Calculated properties

[r2SCAN-L] CrMoPt6 in P-6m2: density of states within about 0.2 eV of the Fermi level = 1.178 states/eV per atom, spin polarisation near the Fermi level = 26.10 %, largest spin moment on one atom = 3.202 μB
[LDA] SiCP2 in Pmn21: density of states within about 0.2 eV of the Fermi level = 0.090 states/eV per atom
[HSE06] ZnGaSnBi3 in Imm2, +6.75% shear strain between [001] and [100]: density of states within about 0.2 eV of the Fermi level = 0.083 states/eV per atom, energy relative to the unstrained cell = 12.22 meV/atom, shear stress = 1.698 GPa
[LDA] Mg2Sc6O in Fm-3m, at 6 GPa: density of states within about 0.2 eV of the Fermi level = 1.007 states/eV per atom
[r²SCAN] In4SbSe3 in I4/mmm, -1% biaxial strain in the (001) plane: density of states within about 0.2 eV of the Fermi level = 0.361 states/eV per atom, energy relative to the unstrained cell = 1.600 meV/atom, mean in-plane stress, positive in tension = -1.031 GPa
[GGA-PBEsol] LaPtPb2Si in I4mm: density of states within about 0.2 eV of the Fermi level = 0.316 states/eV per atom
[LDA] ScNi4Zn in F-43m: density of states within about 0.2 eV of the Fermi level = 0.617 states/eV per atom
[TASK] ordered La2Ru2Al0.5Ga0.5 in C2: density of states within about 0.2 eV of the Fermi level = 0.403 states/eV per atom
[r²SCAN] Zr2NiAsP in P63/mmc: density of states within about 0.2 eV of the Fermi level = 0.189 states/eV per atom
[r2SCAN+rVV10] VRh7 in P-6m2: density of states within about 0.2 eV of the Fermi level = 1.123 states/eV per atom
[r²SCAN] Hf2PdNi3Al2 in P3m1, -1.5% uniaxial strain along [11-20]: density of states within about 0.2 eV of the Fermi level = 0.553 states/eV per atom, energy relative to the unstrained cell = 1.872 meV/atom, uniaxial stress, positive in tension = -2.699 GPa
[GGA-PBEsol] Ti3Fe4Ga in P4/mmm (remark: doubtful: two programs disagree under PBEsol): density of states within about 0.2 eV of the Fermi level = 0.554 states/eV per atom
[LAK] CdZr2Mo in P4/mmm: density of states within about 0.2 eV of the Fermi level = 0.821 states/eV per atom
[LDA (VWN)] LiMgPtBi in F-43m: density of states within about 0.2 eV of the Fermi level = 0.229 states/eV per atom, mean Fermi velocity = 6.328 10⁵ m/s
[vdW-DF3-opt2] LaPd in Cmcm: density of states within about 0.2 eV of the Fermi level = 0.756 states/eV per atom, mean Fermi velocity = 4.806 10⁵ m/s
[rev-vdW-DF2] AuIn in Pnma, +3.6% uniaxial strain along [100], other dimensions held: density of states within about 0.2 eV of the Fermi level = 0.322 states/eV per atom